Calculated properties

HSE06 gives B on Si's site next to F on C's site in 4H-SiC in P63mc (4H polytype, charge +1, spin 1/2, on the hexagonal site of Si and the quasi-cubic site of C, about C1 symmetry, nucleus: B with 3 C at 1.63 to 1.64 Å, part of the defect, 3.68 Å from the atom with the most spin) (remark: this charge is never the stable one) a ¹¹B nuclear quadrupole coupling eQV_zz/h of 4.10 MHz, an electric field gradient asymmetry parameter of 0.02, an integrated spin magnetization in the atom's Voronoi volume of 0.046 electrons, a s contribution to the site's PAW-sphere spin magnetisation of 0.002 electrons and a net p-electron spin within the atom's projector augmented-wave sphere of 0.021 electrons.
LAK on r2SCAN geometries gives an H atom (neighbours In at 1.74 Å (which has 5 O), In at 1.83 Å (5 O); nearest O at 2.52 and 2.60 Å) at interstitial H (charge -1; as H on metal; nearest metals In at 1.7 Å, In at 1.8 Å, In at 2.7 Å, Zn at 3.4 Å and Zn at 3.6 Å) in amorphous In-Zn oxide (In:Zn = 5:1) (remark: such values missed their lab check, which had only other elements; a learned potential made the glass; usually not the lowest form at this charge) a nuclear quadrupole coupling constant C_Q of ²H of 0.102 MHz and a quadrupolar asymmetry parameter ηQ of 0.17.
a mean-field microkinetic model on optB88-vdW//rev-vdW-DF2 (worse than guessing on published processes) gives thermal ALD of MoSi2 on Mo/Si-terminated tetragonal MoSi2(110) from Mo(N(CH3)2)4, then SiCl4, then H2 (doses: 10 Pa for 2 s then 100 Pa for 10 s then 100 Pa for 10 s, with 5 s purges) (remark: this model missed its lab check; growth from the precursor alone may be false; the model has no sink for the precursor's carbon, so any that stays limits growth; unlimited, CVD-like growth from an endless supply of gas, off the film's composition, with solid C favoured; the precursor alone deposits more if its residues can form a compound) a net areal density of Mo atoms added per cycle at 400 °C of 40 atoms/nm² and a net areal density of Si atoms added per cycle at 400 °C of 1.8 atoms/nm².
r2SCAN with half a core hole predicts that an O atom (neighbours Zn at 1.98 Å (which has 4 O), Zn at 2.04 Å (4 O), In at 2.20 Å (6 O), In at 2.24 Å (5 O)) in amorphous In-Zn-O with In:Zn = 1:3 (defect-free quenched configuration #6, spectral broadening 1 eV, measured ZnO peak used as the energy calibration standard) (remark: such values missed their lab check; a learned potential made the glass) has an onset energy of the oxygen K-edge NEXAFS spectrum at the 0.25 Mb level of 531.49 eV, a center of mass of the O K-edge XAS spectrum between 528 and 548 eV of 538.43 eV, an O K-edge XANES peak energy (peak 1 of 2) of 533.3 eV and an energy of the 2nd of 2 maxima in the oxygen K-edge X-ray absorption spectrum of 536.9 eV.